First-principles data

| Crystal | Symmetry | Theory | Néel point [K] | Mean-field ordering temperature [K] | Weiss temperature [K] |
|---|---|---|---|---|---|
| potassium trichloronickelate(II) (KNiCl₃) | P6₃cm | r2SCAN+U | 8.5 | 15 | -17 |